Calculated properties

Within GGA-PBEsol, Ga4NAs2Sb [I-4] is found to have a bulk modulus of 79 GPa. Ca2Cu4SeS3 [Cm] was studied in PET-MAD-S 1.6 (machine-learned potential), where its bulk modulus equals 75 GPa. Within SevenNet-l3i5 (machine-learned potential), AlGa2BSb3As [Pm] is found to have a bulk modulus of 51 GPa. Within PET-OMat-S (machine-learned potential), MnNiAl [P4/nmm] is found to have a bulk modulus of 177 GPa. Within GGA-PBEsol, Cs2B2ZrO6 [R-3m] (remark: doubtful: it relaxed to a cell whose proportions differ from the given one's by over 8%) is found to have a bulk modulus of 46 GPa. TiNb5In2 [I4/mmm] was studied in HSE06, where its bulk modulus equals 148 GPa. CoNiB2 [Amm2] was studied in GGA-PBEsol, where its bulk modulus equals 304 GPa. Ba3SrAsSbBr2 [Pm] was studied in PET-MAD-S 1.6 (machine-learned potential), where its bulk modulus equals 24 GPa. Cd6S2TeSe3 [Cm] was studied in r²SCAN, where its bulk modulus equals 51 GPa. MgYAlSi2 [P3m1] was studied in HSE06, where its bulk modulus equals 74 GPa. Cd2ZnF6 [P-3m1] was studied in GGA-PBEsol, where its bulk modulus equals 110 GPa. Within MACE-MPA-0 (machine-learned potential), the Sc-Pt-Zn-Cd compound Sc2Pt4ZnCd [Cmmm] is found to have a bulk modulus of 156 GPa. Within rigid-ion Morse (force field), barium orthogermanate [Fddd] is found to have a bulk modulus of 53 GPa. the Pt-Cu-Al compound PtCuAl2 [Fm-3m] was studied in GAM, where its bulk modulus equals 150 GPa. InAl2P2N [Imm2] was studied in GGA-PBEsol, where its bulk modulus equals 100 GPa. NbNiCu2 [P4mm] was studied in HSE06, where its bulk modulus equals 158 GPa. ordered Mg0.25Hg0.75Te [P-43m] was studied in PET-OMAD-S (machine-learned potential), where its bulk modulus equals 36 GPa. Within PET-OMat-S+D3(BJ) (machine-learned potential), Na2ThBr3Cl3 [P31m] is found to have a bulk modulus of 12 GPa. BeZn3Se2Te2 [Pmm2] was studied in PET-OMat-S+D3(BJ) (machine-learned potential), where its bulk modulus equals 58 GPa. Within GGA-PBEsol, GdLuCo2Si2 (gadolinium lutetium cobalt silicide) [Imma] is found to have a bulk modulus of 105 GPa. Within GGA-PBEsol, the Ta-Nb-V compound Ta4Nb2V [Cmmm] is found to have a bulk modulus of 197 GPa. RbK4AuSb2 (rubidium potassium gold antimonide) [R-3m] was studied in PBEsol+D4+SOC, where its bulk modulus equals 19 GPa. TaNb2SiC4 [P3m1] was studied in GGA-PBEsol, where its bulk modulus equals 208 GPa. Within PET-OMat-S (machine-learned potential), YTlSe2 [P63/mmc] is found to have a bulk modulus of 38 GPa.